| crystal | symmetry | theory | result |
|---|---|---|---|
| Ba9 Ge4 O1 | I4/m, tetragonal | r2SCAN | nearest neighbours (Ba–O) 2.72 Å; nearest neighbours (Ba–Ge) 3.32 Å |
| Cu1 Fe2 Ni6 | C2/m, monoclinic | r2SCAN | nearest neighbours (Ni–Ni) 2.44 Å; nearest neighbours (Fe–Ni) 2.46 Å; nearest neighbours (Ni–Cu) 2.47 Å |